Computed values

NiRu2Al3 [Cmmm] by r2SCAN meta-GGA => magnetization M 0.00 μ_B/atom
B1 Ru3 [#182] by r2SCAN meta-GGA => magnetization M 0.00 μ_B/atom
Nb4O5 [P42/nmc], (101) surface by r2SCAN+rVV10 => surface energy per unit area 2.10 J m-2
Ba12 O20 Ra1 [#139] by r2SCAN meta-GGA => theoretical density 5.96 g/cm^3, decomposition energy (negative if stable) 10 meV/atom, cohesive energy Ec 4.82 eV per atom
Al1 C2 Ga1 Ti3 [#156] by r2SCAN meta-GGA => magnetization M 0.00 μ_B/atom
Se3 Te1 [#152] by r2SCAN+rVV10 => theoretical band gap 0.60 eV
O32 Os1 Sn12 Ti3 [#69] by r2SCANh => V/N 11.6 Å^3/atom
Zn3AsTe2 [P63mc], (11-20) surface by r2SCAN+rVV10 => WF 4.81 eV